N on O's site near the interface of amorphous HfO2 on amorphous InGaZn4O7, 2.9 Å into the amorphous InGaZn4O7 from interface 2, at a site bonded to 1 Ga + 3 Zn; HISS (remark: one site in one model; shallow levels aren't counted; includes a wider rearrangement of the stack; a more oxidized form may be more stable; its depth differs with its charge); stable charge state at the VBM of amorphous InGaZn4O7: 5 e; q(EF = E_CBM), a-InGaZn4O7: -1 e
zinc blende InP, complex formed by O on the P site and O on the P site (O(P)–O(P)), charge +1, spin 1/2, about Cs symmetry, nucleus: P with 4 In at 2.56 to 2.63 Å, 4.46 Å from the atom with the most spin, mean of 2 alike; DD-PBE0 on HSE06 geometries (remark: this charge is never the stable one; the isotropic part lacks core polarization); ³¹P isotropic hyperfine interaction a_iso: 34.8 MHz; anisotropic part of the ³¹P hyperfine tensor, (A∥ − a_iso)/2: 5.49 MHz
Ru2Al3 [I4/mmm, no. 139], S bound to the Al vacancy, minimum-energy site among the crystallographically distinct Al positions; PBEsol on rescaled r2SCAN geometries (remark: not checked against measurements); base-10 logarithm of the number of vacancies per host atom needed to bind half of the sulfur atoms at 100 °C: -65.7; base-10 logarithm of the number of vacancies per host atom needed to bind half of the sulfur atoms at 400 °C: -36.7; base-10 logarithm of the number of vacancies per host atom needed to bind half of the sulfur atoms at 800 °C: -23.3
gaseous WO(NMe2)2, name: bis(dimethylamido)oxotungsten; G0W0@ωB97X-D3(BJ)//ωB97X-D3(BJ) (remark: not checked against measurements); negative of the energy of occupied level 13 relative to vacuum, counted from the highest, degenerate levels grouped: 16.1 eV; negative of the energy of occupied level 14 relative to vacuum, counted from the highest, degenerate levels grouped: 16.7 eV; negative of the energy of occupied level 15 relative to vacuum, counted from the highest, degenerate levels grouped: 20.5 eV; negative of the energy of occupied level 16 relative to vacuum, counted from the highest, degenerate levels grouped: 23.3 eV; negative of the energy of occupied level 17 relative to vacuum, counted from the highest, degenerate levels grouped: 26.9 eV; negative of the energy of occupied level 18 relative to vacuum, counted from the highest, degenerate levels grouped: 27.9 eV
a-GaZnO (Ga:Zn = 1:5), hydroxyl's O at interstitial H (charge +1); r2SCAN with a full core hole (remark: such values missed their lab check; a learned potential made the glass; some sites include a lasting rearrangement of the glass); O K-edge NEXAFS centroid position (528 to 548 eV, broadened by 1 eV, energy axis calibrated on the experimental ZnO peak, mean of 28 absorbing sites): 539.48 eV; min E_centroid across 28 sites for O K-edge XAS (528–548 eV, 1 eV broadening, calibrated on the measured ZnO peak): 539.10 eV; O K-edge XANES centroid energy (max. of 28 sites, range 528–548 eV, broadening 1 eV, calibrated to the expt. ZnO peak): 540.04 eV; dispersion (1 s.d.) of oxygen K-edge X-ray absorption centroids across 28 sites: 0.23 eV; O K-edge XAS centroid (528–548 eV, 1 eV broadening, calibrated to the measured ZnO peak), averaged over the 5 sites bonded to 1 Ga and 2 Zn: 539.34 eV; spectral center of mass of the oxygen K-edge XAS within 528–548 eV, after 1 eV broadening and alignment to the measured ZnO peak, mean over the 19 oxygen sites 3-fold coordinated by zinc: 539.51 eV
amorphous indium gallium zinc oxide with an atomic ratio of In:Ga:Zn = 1:4:1, Ga atom (bonded to 5 O; 2.81 Å from the defect) at an O vacancy (charge +2; the missing O was bonded to 1 In and 2 Ga; nearest metals Ga at 2.6 Å, In at 2.6 Å, Ga at 2.8 Å, Ga at 3.0 Å and Ga at 3.2 Å); LAK on r2SCAN geometries (remark: such values missed their lab check; a learned potential made the glass); C_Q(⁷¹Ga): -16.8 MHz
reaction of SiBrI3 with HI to form SiI4 and HBr in the gas phase; PBE0-D3(BJ)//ωB97X-D3(BJ) (remark: the same calculation in ωB97M-V missed its lab check on activation energies); activation enthalpy at 298 K relative to the separated reactants on the singlet surface: 149.0 kJ/mol
bare wurtzite ZnO(10-10), C atom (in C2H6N; bonded to 3 H and N; one of 2 alike) of the adsorbed product of the step SiH(NMe2)3 → SiH(NMe2)2* + NMe2*, coverage 0.75 per nm²; r2SCAN on r2SCAN+rVV10 geometries (remark: the product may have lower forms); ground-state QTAIM charge of C: 0.35 e; net Bader charge of the core-ionized carbon atom, core-hole charge included: -0.77 e; Bader electrons gained by the adsorbate upon core-hole creation (overestimates the charge transfer): 0.21; highest minus lowest initial-state C 1s core-level shift (CLS) among like atoms: 0.06 eV
RhSi [Pnma], P migration by the interstitial mechanism, at rest P takes a site of Si and pushes that atom out, at the highest saddle for diffusion in three dimensions, P next to 4 Si and 6 Rh, host Si displaced off the lattice sites; DFT-r2SCAN (remark: rough, from a coarse k-mesh); relaxation volume ΔV_rel: 15.5 Å3
α-Al2O3 [R-3c, no. 167], complex formed by Y on the Al site and Ga on the Al site (Y(Al)–Ga(Al)), charge -1, spin 1/2, about C1 symmetry, nucleus: O with 3 Al at 1.83 to 1.97 Å and 1 Ga at 1.88 Å, 1.88 Å from the atom with the most spin; DFT-HSE06 (remark: this charge is never the stable one); principal component of A(¹⁷O) with the smallest absolute value: -53.4 MHz; ¹⁷O principal hyperfine coupling constant (middle by magnitude): -53.5 MHz; ¹⁷O principal hyperfine coupling constant (largest in magnitude): -70.9 MHz; A_iso^core(¹⁷O): 3.52 MHz
W [Im-3m, no. 229], freestanding 1.12-nm-thick (110)-oriented thin film, thickness: 5 atomic layers, adsorbate: O (ordered, top side only), coverage: 7 atoms/nm²; RPBE on rescaled r2SCAN geometries (remark: this method missed its lab check on elements' work functions); (Φ_top + Φ_bottom)/2: 4.80 eV
CpRh(C2H4)2/purge/H2O/purge sequence for thermal Rh ALD on Rh(100), doses: 10 Pa for 2 s then 100 Pa for 10 s, with 5 s purges; a mean-field microkinetic model on optB88-vdW//rev-vdW-DF2 (worse than guessing on published processes) (remark: this model missed its lab check; the precursor already loosens a ligand as it lands; the model has no sink for the precursor's carbon, so any that stays limits growth; saturation is unsure, as dense layers rebuild the surface; no growth of Rh, with solid C favoured; that may be false, as this functional puts deposition too far uphill); net Rh atom uptake per ALD cycle at 100 °C: 0.00 atoms/nm²
HCHO(ads) → HCO(ads) + H(ads) on Mo(110) at a Cl precoverage of 8.9 nm⁻², 1.12 nm² of surface per periodic cell; harmonic transition-state theory on optB88-vdW//rev-vdW-DF2 (remark: the same calculation in rev-vdW-DF2 missed its lab check on clean surfaces' barriers; the layer rearranges into a higher form than its reference, and a lower one may exist; any barrier to entering the layer is left out); common logarithm of the reaction probability per surface collision from the gas phase at 300 °C, layer blocking not included: -4.9
the reaction AlCl2* → AlCl* + Cl* on Al-terminated Ni2Al3(10-11); RPBE//rev-vdW-DF2; energy barrier for the surface reaction from the adsorbed initial state: 0.20 eV
MgO [Fm-3m], Li on Mg's site next to Li on Mg's site, charge -1, spin 1/2, about C2v symmetry, nucleus: O with 4 Mg at 2.09 to 2.13 Å and 2 Li at 2.33 to 2.34 Å, with the most spin; r2SCAN on HSE06 geometries (remark: HSE06, which gave the structure, may spread the hole too far); CQ(¹⁷O): -10.4 MHz; spin-up minus spin-down electron count in the atom's Voronoi cell: 0.542 electrons
a-GaZnO (Ga:Zn = 1:1), O atom (bonded to 4 Zn; 3.94 Å from the defect) at an O vacancy holding two H (charge 0; as two H on metals; the missing O was bonded to 2 Ga and 1 Zn; nearest metals Ga at 1.8 Å, Ga at 2.1 Å, Zn at 2.1 Å, Ga at 3.5 Å and Zn at 3.7 Å); LAK on r2SCAN geometries (remark: such values missed their lab check; a learned potential made the glass); ¹⁷O C_Q: 2.03 MHz
amorphous In-Ga-Zn oxide (In:Ga:Zn = 4:1:1), Zn atom (neighbours O at 1.87, 1.94, 1.98 and 2.01 Å; nearest metal In at 3.05 Å; 2.19 Å from the defect) at an O vacancy (charge +2; the missing O was bonded to 2 In, 1 Ga and 1 Zn; nearest metals Zn at 2.2 Å, Ga at 2.3 Å, In at 2.5 Å, In at 2.5 Å and Ga at 3.2 Å); LAK on r2SCAN geometries (remark: such values missed their lab check; a learned potential made the glass; includes a lasting rearrangement of the glass); electric quadrupole interaction constant C_Q(⁶⁷Zn): -21.1 MHz; asymmetry parameter of the nuclear quadrupole interaction: 0.80
OH-terminated α-cristobalite SiO2(101) with 4.9 single Si-OH groups per nm², band of the scissor of CH2 bonded to two C (mixed with the bend of CH bonded to two C and Ir; C-C stretch of CH bonded to two C and Ir; 3 modes per cell) at the reacting site after the step O-H* + Ir(MeCp)(chd) → O-Ir(chd)* + MeCpH (chd = 1,3-cyclohexadiene), cell covering 1.6 square nanometres; r2SCAN+rVV10 (remark: the product may have lower forms); portion of the band attributable to the stated motion: 44 %
TiSi2 [Cmcm, no. 63], Hf on the Si site (Hf(Si)), lowest-energy inequivalent site, rich limits bounded by the elemental phases or spontaneous vacancy formation, competing compounds not considered; PBEsol on r2SCAN geometries (remark: not checked against measurements); dissolution energy of Hf from bulk Hf (Ti-rich): 0.17 eV; dissolution energy of Hf from bulk Hf (Si-rich): 1.18 eV
HCOOH(a) → HCO(a) + OH(a) on Ir(111) precovered with 7.8 × 10¹⁴ CO/cm², 1.03 nm² of surface per periodic cell; harmonic transition-state theory on RPBE//rev-vdW-DF2 (remark: the layer rearranges into a higher form than its reference, and a lower one may exist; any barrier to entering the layer is left out); common logarithm of the reaction probability per surface collision from the gas phase at 300 °C, layer blocking not included: -19.8
In adatom on freestanding monolayer 1T-SnSe2; dielectric-dependent range-separated hybrid r2SCAN (remark: a shallow level, mostly set by the cell's size; depends on the cell's size; such values missed their lab check); E(+/0) - E_VBM: 1.58 eV; E_CBM - E(+/0): 0.78 eV; absolute (+1/0) transition level (vacuum level = 0): -5.46 eV
non-crystalline Ga2O3, Ga atom (bonded to 4 O; 3.96 Å from the defect) at an O vacancy (charge +2; the missing O was bonded to 3 Ga; nearest metals Ga at 1.7 Å, Ga at 2.1 Å, Ga at 2.8 Å, Ga at 3.1 Å and Ga at 3.6 Å); HSE06 on r2SCAN geometries (remark: such values missed their lab check; a learned potential made the glass; includes a lasting rearrangement of the glass); C_Q(⁷¹Ga): 16.2 MHz
aqueous cleavage of the Si-O bond of Si(CH=CH2)(CH3)2-OSiH3 (a cluster model of a silylated oxide or low-k film) by F⁻, microsolvated by 3 extra waters, 1 mol/L etchant, associative route; LC-ωPBE-D3(BJ)/SMD//B3LYP-D4 (remark: this method missed its lab check); Gibbs free energy of the reactant complex relative to the separated reactants at 25 °C: 36.9 kJ/mol; ΔG of TS1 for Si-F bond formation at 25 °C with respect to the separate reactants: 93.2 kJ/mol; G(adduct intermediate) − G(separated reactants) at 25 °C: 80.2 kJ/mol; ΔG‡(TS2) with respect to the separated reactants for Si–O bond scission at 25 °C: 84.1 kJ/mol; product-complex free energy at 25 °C, referenced to the free reactants: 63.7 kJ/mol
slab of Si(110) whose top-layer atoms are each capped with one F, etch step (*Si)(*SiF)2SiF + F2(g) → (*Si)(*SiF)SiF2 + *SiF2 (F2 breaking the Si-Si chain bond), computational cell spanning 1.25 nm² in the surface plane; transition-state theory on rev-vdW-DF2//r2SCAN+rVV10 (remark: r2SCAN+rVV10 missed its lab check on barriers; a lower path may exist; for an etchant aimed at that atom, though a free one may go elsewhere); log₁₀[r(1 Torr, 25 °C)/s⁻¹] for reaction from the gas phase (r per free site): 3.5; log₁₀[r(1 Torr, 250 °C)/s⁻¹] for reaction from the gas phase (r per free site): 3.5; log₁₀[r(1 Torr, 600 °C)/s⁻¹] for reaction from the gas phase (r per free site): 3.6; common logarithm of the rate coefficient in s⁻¹ for crossing the barrier from the adsorbed state at 25 °C: 11.3
ordered Hf0.5Zr0.5O2 [Pc, no. 7], Ag on the Hf site (Ag(Hf)), polar orthorhombic phase, Hf and Zr in alternate (001) planes, charge -2, spin 1/2, about C1 symmetry, nucleus: O with 2 Zr at 2.11 to 2.29 Å and 2 Hf at 2.15 to 2.24 Å, 4.5 Å from the atom with the most spin; PBEsol on HSE06 geometries; ¹⁷O isotropic hyperfine coupling constant: -3.81 MHz; ¹⁷O anisotropic HFCC A_aniso (A∥ = A_iso + 2A_aniso): -2.47 MHz; CQ(¹⁷O): -1.45 MHz; spin-up minus spin-down electron count in the atom's Voronoi cell: 0.015 electrons
amorphous In-Ga oxide (In:Ga = 2:1), O atom (bonded to 2 In and 1 Ga at 2.01 to 2.11 Å), defect-free, quenched sample 3; LAK on r2SCAN geometries (remark: such values missed their lab check; a learned potential made the glass); ¹⁷O C_Q: 3.24 MHz
single interstitial Sr atom in a-AlN, q = 0, average of the lowest-energy sites of the cells; HSE06 on r2SCAN geometries (remark: not checked against measurements; a learned potential made the glass; the glass settled further in some cells); solution energy with a gas-phase Sr atom as reference: -0.38 eV
Ga_Hf point defect close to the interface of amorphous HfO2 on amorphous InGa3Zn2O8, site in the amorphous HfO2 film, 6.1 Å off interface 1, CN = 7 (O); TASK (remark: one site in one model; includes a wider rearrangement of the stack; involves a charge at which the stack's own anions bond to each other; the same calculation in HSE06 missed its lab check); spacing of the (q/q−1) and (q+1/q) charge transition levels, U_eff = ε(q/q−1) − ε(q+1/q), at q = +1: 0.48 eV; spacing of the (q/q−1) and (q+1/q) charge transition levels, U_eff = ε(q/q−1) − ε(q+1/q), at q = 0: -0.66 eV
gaseous InMe2(OAc), name: (acetato)dimethylindium; G0W0@ωB97X-D3(BJ)//ωB97X-D3(BJ) (remark: not checked against measurements); negative of the energy of occupied level 14 relative to vacuum, counted from the highest, degenerate levels grouped: 23.9 eV; negative of the energy of occupied level 15 relative to vacuum, counted from the highest, degenerate levels grouped: 24.1 eV; negative of the energy of occupied level 16 relative to vacuum, counted from the highest, degenerate levels grouped: 24.2 eV; negative of the energy of occupied level 17 relative to vacuum, counted from the highest, degenerate levels grouped: 24.4 eV; negative of the energy of occupied level 18 relative to vacuum, counted from the highest, degenerate levels grouped: 29.9 eV; negative of the energy of occupied level 19 relative to vacuum, counted from the highest, degenerate levels grouped: 32.9 eV
H interstitial near the HfO2–Ge(001) interface, 3.9 Å into the Ge from interface 1, the upper (001) face of Ge against HfO2, bonded to 1 Ge at charge +1, bonded to 1 Ge at charge -1, Fermi level at the VBM of Ge, against H2 molecules; DFT-r2SCAN (remark: one site in one model; its depth differs with its charge; not checked against measurements); ΔHf (q = -1): 1.46 eV
vacancy of Pt beside an adatom of H in free-standing monolayer 1T-PtSe2; r2SCAN+rVV10 (remark: depends on the cell's size; the same atoms are lower as another defect; a lower bound, as the guest's own compounds aren't counted; not checked against measurements); E_form of the neutral defect, Pt-rich, H reference: H2 gas: 3.23 eV; E_form of the neutral defect, Se-rich, H reference: H2 gas: 2.16 eV
substrate-free HfO2 film 6 cation layers thick, cut parallel to the (100) plane of the cubic Fm-3m crystal, after adsorption of 2 H2O per 25 Å² on each of the two surfaces; r2SCAN+rVV10 (remark: not checked against measurements; the film left that phase as it relaxed, and what it became depends on the search; sensitive to the arrangement of H; the k-mesh can miss a band edge); ionization potential (IP) at the face with the higher vacuum level: 6.61 eV; ionization energy of the surface with the lower vacuum level: 5.38 eV